First-principles data

Q: What does r2SCAN meta-GGA give for the (11-20) surface of FeAl2Si [P63/mmc] (no spin)?
A: The specific surface energy is 1.5 J/m^2.

Task: estimate the r²SCAN+U result for Mn4O7 [#148].
Answer: atomic volume 11 A^3/atom

Q: What does r2SCAN meta-GGA give for Al3MnHf2 [#166]?
A: The atomic volume is 17 A^3/atom.

Task: estimate the r2SCAN meta-GGA result for the (01-12) surface of RhLuO3 [#148] (on: cation) (remark: with the H2O split).
Answer: E_ads(H2O) on a metal or metalloid ion -1.54 eV and adsorption energy difference (H2O minus NH3) at a metal or metalloid cation site 0.08 eV